1. MgCdZn2S3Te (Pmm2), 2 + 2 superlattice: DFT (PBE) mean distance from Mg to its 4 nearest neighbours 2.542 Å
2. MgZnCd2Te4 (Pmm2), 2 + 2 superlattice: DFT (PBEsol) mean distance from Mg to its 4 nearest neighbours 2.779 Å
3. MgZnSi2S6 (P1), 1 + 1 superlattice: DFT (PBEsol) mean distance from Mg to its 4 nearest neighbours 2.464 Å
4. SrMgZnN2 (P2/m), 1 + 1 superlattice: DFT (PBE) mean distance from Mg to its 4 nearest neighbours 2.173 Å, mean distance from Zn to its 4 nearest neighbours 2.191 Å